DFT results

Calculations on Hf(NO3)4 adsorbed on a full inhibitor layer of aniline (bound by aniline → C6H6N* + ½ H2; 1.9 per nm²) on clean ruthenium (0001) surface (in-plane cell area 1.57 nm²) with transition-state theory on optB88-vdW//r²SCAN+rVV10 (remark: not checked against measurements; with estimated vibrations) yield an Arrhenius E_des for intact molecular desorption at 250 °C of 3.26 eV, a log10 k_des (k_des in s⁻¹) for desorption of the intact molecule at 150 °C of -20.1, a log10 k_des (k_des in s⁻¹) for desorption of the intact molecule at 250 °C of -12.6 and a log10 k_des (k_des in s⁻¹) for desorption of the intact molecule at 350 °C of -7.6. Calculations on MoOCl4 adsorbed on a full inhibitor layer of (dimethylamino)trimethylsilane (bound by SiMe3(NMe2) + H* → SiC3H9* + C2H7N; 2.8 per nm²), less one molecule per cell, on amorphous SiO2 with 4.1×10¹⁴ OH/cm² (in-plane cell area 1.45 nm²) with transition-state theory on optB88-vdW//r²SCAN+rVV10 (remark: not checked against measurements; one patch of a glass that a learned potential made; the slab has a lower form; with estimated vibrations) yield an Arrhenius E_des for intact molecular desorption at 400 °C of 0.67 eV, a log10 k_des (k_des in s⁻¹) for desorption of the intact molecule at 250 °C of 10.1, a log10 k_des (k_des in s⁻¹) for desorption of the intact molecule at 400 °C of 11.6 and a log10 k_des (k_des in s⁻¹) for desorption of the intact molecule at 550 °C of 12.5. With transition-state theory on HSE06-D3(BJ)//r²SCAN+rVV10, we obtain for pyridine adsorbed on amorphous Al2O3 with 7.2 OH per nm² (1.11 nm² cell) (remark: not checked against measurements; includes a surface proton's move; one patch of a glass that a learned potential made; the slab has a lower form) an Arrhenius E_des for intact molecular desorption at 250 °C of 1.32 eV, a log10 k_des (k_des in s⁻¹) for desorption of the intact molecule at 150 °C of 1.3, a log10 k_des (k_des in s⁻¹) for desorption of the intact molecule at 250 °C of 4.3, a log10 k_des (k_des in s⁻¹) for desorption of the intact molecule at 350 °C of 6.4 and a log10 k_des (k_des in s⁻¹) for desorption of the intact molecule at 450 °C of 7.8. Calculations on (cyclopentadienyl)tris(dimethylamido)hafnium adsorbed on a full inhibitor layer of HCOOH (bound by HCOOH + OH* → CHO2* + H2O; 6.7 per nm²), less one molecule per cell, on amorphous HfO2 with 6.7×10¹⁴ OH/cm² (in-plane cell area 1.19 nm²) with transition-state theory on optB88-vdW//r²SCAN+rVV10 (remark: not checked against measurements; one patch of a glass that a learned potential made; with estimated vibrations) yield an Arrhenius E_des for intact molecular desorption at 250 °C of 1.14 eV, a log10 k_des (k_des in s⁻¹) for desorption of the intact molecule at 150 °C of 5.5, a log10 k_des (k_des in s⁻¹) for desorption of the intact molecule at 250 °C of 8.2 and a log10 k_des (k_des in s⁻¹) for desorption of the intact molecule at 350 °C of 9.9. Calculations on Mo(CO)6 adsorbed on a full inhibitor layer of butylamine (bound by BuNH2 → C4H11N*; 1.7 per nm²) on amorphous Si3N4 with 4.3 NH2 and 4.3 NH per nm² (1.16 nm² cell) with transition-state theory on rev-vdW-DF2//r²SCAN+rVV10 (remark: not checked against measurements; one patch of a glass that a learned potential made; the slab has a lower form; with estimated vibrations) yield an Arrhenius E_des for intact molecular desorption at 250 °C of 0.36 eV, a log10 k_des (k_des in s⁻¹) for desorption of the intact molecule at 150 °C of 12.1 and a log10 k_des (k_des in s⁻¹) for desorption of the intact molecule at 250 °C of 12.9. With transition-state theory on rev-vdW-DF2//r²SCAN+rVV10, we obtain for HfCl4 adsorbed on a full inhibitor layer of C6H6 (bound by C6H6 → C6H5* + ½ H2; 2.7 per nm²), less one molecule per cell, on bare W(110) (1.48 nm² cell) (remark: not checked against measurements; with estimated vibrations) an Arrhenius E_des for intact molecular desorption at 250 °C of 2.39 eV, a log10 k_des (k_des in s⁻¹) for desorption of the intact molecule at 150 °C of -10.1, a log10 k_des (k_des in s⁻¹) for desorption of the intact molecule at 250 °C of -4.7 and a log10 k_des (k_des in s⁻¹) for desorption of the intact molecule at 350 °C of -1.0.